When Zn4Y2Mg (C2/m) is calculated with DFT-HSE06, the volume is 20 Å³/atom.
We ran DFT-HSE06 on neutral V_F in Ag2PdF6 (P-31m) (27-atom simulation cell, with respect to the elemental phases) (remark: doubtful: it includes the strain energy of another functional's geometry) and found that its formation energy is 2.2 eV.
We ran DFT-PBEsol on CsCl2 (I4/mmm) and found that its volume is 38 Å³/atom.
We ran DFT (LDA) on neutral Mg_Cd in ZnCdMgS3 (Cm) (36-atom simulation cell, with respect to the elemental phases) (remark: doubtful: it includes the strain energy of another functional's geometry) and found that its formation energy is -1.6 eV.